Calculated properties

Crystal; Space group; Method; Lattice constant a [Å]; Lattice constant b [Å]; Lattice constant c [Å]; Cell angle β [degrees]
manganese metasilicate (MnSiO3); P21/c; HSE06; 9.555; 9.341; 5.376; 101.73